Simulation summary

harmonic transition-state theory on RPBE//rev-vdW-DF2 predicts that the step in which adsorbed N$_{2}$H$_{4}$ and adsorbed O react to give adsorbed NH$_{2}$NH and adsorbed OH on Ru(10$\bar{1}$5) (remark: the barrier may be too low, as DFT didn't follow the whole path) has a log10 of the forward rate constant in s⁻¹ (200 °C, per site at unit coverages) of 4.2, a log10 of the forward rate constant in s⁻¹ (300 °C, per site at unit coverages) of 5.6, a log10 of the forward rate constant in s⁻¹ (400 °C, per site at unit coverages) of 6.6 and a log10 of the backward rate constant in s⁻¹ (300 °C, per site at unit coverages) of 5.0.
harmonic transition-state theory on RPBE//rev-vdW-DF2 gives breakdown of CCCC already adsorbed on Si-terminated NbSi$_{2}$(10$\bar{1}$2) into CCC* and adsorbed C (remark: the surface itself rearranges) a log10 of the forward rate constant in s⁻¹ (200 °C) of -2.7, a log10 of the forward rate constant in s⁻¹ (300 °C) of 0.2 and a log10 of the forward rate constant in s⁻¹ (400 °C) of 2.2.
harmonic transition-state theory on r²SCAN+rVV10//rev-vdW-DF2 predicts that the surface reaction CH$_{3}$CH$_{2}$CH$_{3}$_ads → CH$_{3}$CH$_{2}$CH$_{2}$_ads + H_ads on single-crystal Cu(111) (remark: the same calculation in rev-vdW-DF2 missed its lab check on barriers) has a log10 of the forward rate constant in s⁻¹ (200 °C) of -1.7, a log10 of the forward rate constant in s⁻¹ (300 °C) of 0.6, a log10 of the forward rate constant in s⁻¹ (400 °C) of 2.3, a log10 of the backward rate constant in s⁻¹ (300 °C, per site at unit coverages) of 6.8 and a log10 of the reaction probability per collision from the gas (300 °C) of -11.0.
harmonic transition-state theory on optB88-vdW//rev-vdW-DF2 predicts that the reaction Rh(acac)2* → Rh(CH3C(O)CC(CH3)O)(acac)* + H* on Al/Rh-terminated RhAl(110) (acac: acetylacetonate) (remark: the same calculation in rev-vdW-DF2 missed its lab check on barriers; the barrier may be far too high, as the path may not begin at the reactant's lowest pose) has a log10 of the forward rate constant in s⁻¹ (200 °C) of 6.4, a log10 of the forward rate constant in s⁻¹ (300 °C) of 7.9, a log10 of the forward rate constant in s⁻¹ (400 °C) of 8.9 and a log10 of the backward rate constant in s⁻¹ (300 °C, per site at unit coverages) of 2.1.
harmonic transition-state theory on r²SCAN+rVV10//rev-vdW-DF2 predicts that the surface reaction SiBr(CH$_{3}$)$_{3}$_ads → Si(CH$_{3}$)$_{3}$_ads + Br_ads on single-crystal W(110) (remark: the same calculation in rev-vdW-DF2 missed its lab check on barriers) has a log10 of the forward rate constant in s⁻¹ (200 °C) of 9.5, a log10 of the forward rate constant in s⁻¹ (300 °C) of 10.0, a log10 of the forward rate constant in s⁻¹ (400 °C) of 10.3, a log10 of the backward rate constant in s⁻¹ (300 °C, per site at unit coverages) of -6.1 and a log10 of the reaction probability per collision from the gas (300 °C) of 0.0.
harmonic transition-state theory on RPBE//rev-vdW-DF2 predicts that the reaction Mo((CH3)3CN)2Cl2* + Al* → Mo((CH3)3CN)2Cl* + AlCl* on Mo(110) (remark: the barrier may be far too high, as the path may not begin at the reactant's lowest pose; an earlier saddle may be higher) has a log10 of the forward rate constant in s⁻¹ (200 °C, per site at unit coverages) of 2.3, a log10 of the forward rate constant in s⁻¹ (300 °C, per site at unit coverages) of 4.1, a log10 of the forward rate constant in s⁻¹ (400 °C, per site at unit coverages) of 5.4 and a log10 of the backward rate constant in s⁻¹ (300 °C, per site at unit coverages) of 1.4.
harmonic transition-state theory on optB88-vdW//rev-vdW-DF2 gives surface decomposition of CH$_{3}$N* to CH$_{3}$* + N* on the Al termination of RuAl(100) (remark: the same calculation in rev-vdW-DF2 missed its lab check on barriers) a log10 of the forward rate constant in s⁻¹ (200 °C) of -4.5, a log10 of the forward rate constant in s⁻¹ (300 °C) of -1.3, a log10 of the forward rate constant in s⁻¹ (400 °C) of 0.9 and a log10 of the backward rate constant in s⁻¹ (300 °C, per site at unit coverages) of -6.5.
harmonic transition-state theory on r²SCAN+rVV10//rev-vdW-DF2 predicts that the reaction AlH(N(CH3)3)* → AlH* + N(CH3)3* on Al-terminated γ-TiAl(110) (remark: the same calculation in rev-vdW-DF2 missed its lab check on barriers; the slab's lower magnetic state isn't used) has a log10 of the forward rate constant in s⁻¹ (200 °C) of 8.4, a log10 of the forward rate constant in s⁻¹ (300 °C) of 9.3, a log10 of the forward rate constant in s⁻¹ (400 °C) of 10.0 and a log10 of the backward rate constant in s⁻¹ (300 °C, per site at unit coverages) of 6.9.
harmonic transition-state theory on r²SCAN+rVV10//rev-vdW-DF2 gives the dissociation of adsorbed CHOH into adsorbed HCO and H on the Al/Ni-terminated NiAl(110) surface (remark: the same calculation in rev-vdW-DF2 missed its lab check on barriers) a log10 of the forward rate constant in s⁻¹ (200 °C) of 7.7, a log10 of the forward rate constant in s⁻¹ (300 °C) of 8.6, a log10 of the forward rate constant in s⁻¹ (400 °C) of 9.3 and a log10 of the backward rate constant in s⁻¹ (300 °C, per site at unit coverages) of 1.3.
harmonic transition-state theory on optB88-vdW//rev-vdW-DF2 gives the reaction Mo(N(CH3)2)* → Mo(CH3NCH2)* + H* on Si-terminated Mo3Si(110) (remark: the same calculation in rev-vdW-DF2 missed its lab check on barriers; the barrier may be too low, as DFT didn't follow the whole path) a log10 of the forward rate constant in s⁻¹ (200 °C) of 5.7, a log10 of the forward rate constant in s⁻¹ (300 °C) of 7.2, a log10 of the forward rate constant in s⁻¹ (400 °C) of 8.2 and a log10 of the backward rate constant in s⁻¹ (300 °C, per site at unit coverages) of 10.6.
harmonic transition-state theory on RPBE//rev-vdW-DF2 predicts that the RuH(PF$_{3}$)_ads → Ru(PF$_{3}$)_ads + H_ads step on the Ru/Si-terminated surface of CsCl-type RuSi(110) has a log10 of the forward rate constant in s⁻¹ (200 °C) of 7.1, a log10 of the forward rate constant in s⁻¹ (300 °C) of 8.2, a log10 of the forward rate constant in s⁻¹ (400 °C) of 9.0 and a log10 of the backward rate constant in s⁻¹ (300 °C, per site at unit coverages) of 11.7.
harmonic transition-state theory on r²SCAN+rVV10//rev-vdW-DF2 gives the reaction H2* + Cl* → HCl* + H* on Al-terminated Al3Ti(110) (remark: the same calculation in rev-vdW-DF2 missed its lab check on barriers; DFT didn't follow the whole path) a log10 of the forward rate constant in s⁻¹ (200 °C, per site at unit coverages) of -3.4, a log10 of the forward rate constant in s⁻¹ (300 °C, per site at unit coverages) of -1.2, a log10 of the forward rate constant in s⁻¹ (400 °C, per site at unit coverages) of 0.4 and a log10 of the backward rate constant in s⁻¹ (300 °C, per site at unit coverages) of 10.4.